Computed values

SevenNet-0 (machine-learned potential) run on CaO2Y2 (space group I4/mmm) (remark: doubtful: it relaxed to a cell whose proportions differ from the given one's by over 8%) finished: enthalpy of formation = -2.35 eV atom⁻¹
DFT (r2SCAN) run on α-PbO2 (space group Pbcn) finished: enthalpy of formation = -0.97 eV atom⁻¹ [observed: formation enthalpy -265.95 kJ/mol (α (columbite type))]
SevenNet-0 (machine-learned potential) run on Hf6VZn5 (space group Cmmm) finished: enthalpy of formation = -0.18 eV atom⁻¹
DFT (r2SCAN) run on ScInMnSe3 (space group Cmcm) (remark: not the ground state; doubtful: it includes the strain energy of another functional's geometry) finished: enthalpy of formation = -1.15 eV atom⁻¹
vdW-DF-cx run on Ca3FeN3 (space group Cmcm) (remark: doubtful: it includes the strain energy of another functional's geometry) finished: enthalpy of formation = -1.13 eV atom⁻¹
DFT (LDA) run on AlAs2B4P2Sb (space group Imm2) finished: enthalpy of formation = -0.03 eV atom⁻¹
MACE-MPA-0 (machine-learned potential) run on Ag2Ge3HgYb3 (space group Amm2) finished: enthalpy of formation = -0.52 eV atom⁻¹
MACE-MPA-0 (machine-learned potential) run on Co5NiPt6 (space group Immm) finished: enthalpy of formation = -0.09 eV atom⁻¹